With r²SCAN, we obtain for Sc3Ir2Zn (P4/mmm) a reflectivity at 450 nm of 40 %, a reflectivity at 550 nm of 48 %, a reflectivity at 633 nm of 58 % and a reflectivity at 650 nm of 59 %.
With r²SCAN, we obtain for Mg2CuGa6 (C2/m) a reflectivity at 450 nm of 77 %, a reflectivity at 550 nm of 78 %, a reflectivity at 633 nm of 79 % and a reflectivity at 650 nm of 80 %.
With r²SCAN, we obtain for Mg7Au2In (I4/mmm) a reflectivity at 450 nm of 75 %, a reflectivity at 550 nm of 69 %, a reflectivity at 633 nm of 70 % and a reflectivity at 650 nm of 68 %.
With r²SCAN+rVV10, we obtain for Bi (I4/mmm) a reflectivity at 450 nm of 77 %, a reflectivity at 550 nm of 80 %, a reflectivity at 633 nm of 80 % and a reflectivity at 650 nm of 80 %.
With r²SCAN, we obtain for La2Pd3Sb (P63/mmc) a reflectivity at 450 nm of 52 %, a reflectivity at 550 nm of 52 %, a reflectivity at 633 nm of 56 % and a reflectivity at 650 nm of 56 %.
With r²SCAN, we obtain for Ca3Ga3Si (C2/m) a reflectivity at 450 nm of 49 %, a reflectivity at 550 nm of 47 %, a reflectivity at 633 nm of 49 % and a reflectivity at 650 nm of 50 %.
Calculations on CrRh3S4 (P-43m) with r²SCAN yield a reflectivity at 450 nm of 47 %, a reflectivity at 550 nm of 56 %, a reflectivity at 633 nm of 49 % and a reflectivity at 650 nm of 47 %.
With r²SCAN, we obtain for LaPtCuGe2 (P4/nmm) a reflectivity at 450 nm of 41 %, a reflectivity at 550 nm of 48 %, a reflectivity at 633 nm of 47 % and a reflectivity at 650 nm of 46 %.
With r²SCAN, we obtain for Pd3Cu2In (Cmmm) a reflectivity at 450 nm of 55 %, a reflectivity at 550 nm of 60 %, a reflectivity at 633 nm of 60 % and a reflectivity at 650 nm of 61 %.
With r²SCAN, we obtain for Th2Rh6B (Fm-3m) a reflectivity at 450 nm of 47 %, a reflectivity at 550 nm of 41 %, a reflectivity at 633 nm of 47 % and a reflectivity at 650 nm of 46 %.
Calculations on Sc3PdAl3Sn2 (P-62m) with r²SCAN yield a reflectivity at 450 nm of 44 %, a reflectivity at 550 nm of 48 %, a reflectivity at 633 nm of 56 % and a reflectivity at 650 nm of 55 %.
With r²SCAN, we obtain for Sr3Pd2Sn4 (C2/m) a reflectivity at 450 nm of 52 %, a reflectivity at 550 nm of 57 %, a reflectivity at 633 nm of 58 % and a reflectivity at 650 nm of 58 %.